{"compound": "(101)-oriented α-cristobalite SiO2 with a single-silanol surface concentration of 4.9 × 10¹⁴ cm⁻²", "system": "O atom (in C3H9O3Si; bonded to H and O; accepting an H bond from O, donating an H bond to O) of the adsorbed product of the step O-SiMe3* + O3 → O-SiMe2(CH2-OOOH)* (earlier: SiMe3(NMe2) binds at O-H and loses NMe2 as HNMe2), coverage 0.61 per nm²", "method": "r2SCAN on r2SCAN+rVV10 geometries", "remark": "the product may have lower forms; less sure, as electrons probably drifted into a level that the hole pulls down", "O Bader charge (core-hole state, incl. hole charge) [e]": -0.41, "Bader electrons gained by the adsorbate upon core-hole creation (overestimates the charge transfer)": 0.09}
{"compound": "a-HfO2 with OH coverage of 6.7 nm⁻²", "system": "surface O atom (bonded to 2 Hf, and to O of the adsorbate; 2.2 Å below the adsorbate-free surface's top heavy atom) beside adsorbed atomic O, coverage 0.84 per nm²", "method": "r2SCAN on r2SCAN+rVV10 geometries", "remark": "one small patch, and a learned potential made the glass; a bond of the surface opens", "ground-state q_Bader(O) [e]": -0.70}